Calculated properties

MACE-MPA-0 (machine-learned potential) run on PdPt2NiGe2 in P3m1 finished: volume = 15.3 Å³ per atom
HLE16 run on rhombohedral magnesium mercury selenide Mg3Hg4Se7 in R3m finished: computed band gap = 0.64 eV